gas-phase dissociative ionization e⁻ + Co(C2Me2)(CO)(NO) → Co(C2Me2)(CO)⁺ + NO + 2 e⁻, C2Me2: 2-butyne by ωB97M-V//ωB97X-D3(BJ) (remark: not checked against measurements; spin-contaminated) => thermochemical threshold at 0 K 7.76 eV
the gas-phase dissociative ionization e⁻ + TeHCl → TeCl⁺ + H + 2 e⁻ by CCSD(T)//ωB97X-D3(BJ) (remark: not checked against measurements) => thermochemical threshold at 0 K 11.42 eV
WH2Cl2⁻ formation by electron attachment to gas-phase WH2Cl3 with loss of a neutral chlorine atom by CCSD(T)//ωB97X-D3(BJ) (remark: not checked against measurements; a structure keeps a stray imaginary mode) => thermochemical threshold at 0 K 1.73 eV
formation of the SnCl2(NH2)⁺/Cl⁻ ion pair in electron collisions with free SnCl3(NH2) molecules by r2SCAN-D4//ωB97X-D3(BJ) (remark: not checked against measurements) => thermochemical threshold at 0 K 8.06 eV
electron-impact cracking of VF5 gas to VF4⁺ + F + 2e⁻ by r2SCAN-D4//ωB97X-D3(BJ) (remark: not checked against measurements) => thermochemical threshold at 0 K 13.30 eV
electron-impact cracking of LaHCl2 gas to LaCl2⁺ + H + 2e⁻ by r2SCAN-D4//ωB97X-D3(BJ) (remark: not checked against measurements) => thermochemical threshold at 0 K 8.73 eV
electron-attachment-induced CH3 loss from gas-phase C2H5I giving CH2I⁻, parent molecule: iodoethane by ωB97M-V//ωB97X-D3(BJ) (remark: not checked against measurements) => thermochemical threshold at 0 K 2.70 eV
gas-phase dissociative electron attachment e⁻ + AlMe(NHtBu) → Al(NHtBu) + CH3⁻ by B2GP-PLYP-D3(BJ)//ωB97X-D3(BJ) (remark: not checked against measurements) => thermochemical threshold at 0 K 1.70 eV
gas-phase dissociative electron attachment e⁻ + AlCl(OiPr) → AlCl⁻ + OiPr by CCSD(T)//ωB97X-D3(BJ) (remark: not checked against measurements) => thermochemical threshold at 0 K 2.78 eV
the gas-phase dissociative ionization e⁻ + AcOEt → OEt⁺ (rearranged) + CH3CO + 2 e⁻, parent molecule: ethyl acetate by ωB97M-V//ωB97X-D3(BJ) => thermochemical threshold at 0 K 10.45 eV
gas-phase ion-pair formation e⁻ + InMeBr → InBr⁺ + CH3⁻ + e⁻ by PBE0-D3(BJ)//ωB97X-D3(BJ) (remark: not checked against measurements) => thermochemical threshold at 0 K 9.86 eV
gas-phase dissociative electron attachment e⁻ + GaMe(NH3) → Ga(NH3) + CH3⁻ by r2SCAN-D4//ωB97X-D3(BJ) (remark: not checked against measurements) => thermochemical threshold at 0 K 2.56 eV